First-principles data

(100) tetragonal Sn4PSe3 surface [#139], 11.6 Å slab; DFT (r2SCAN); surface energy: 0.19 J/m²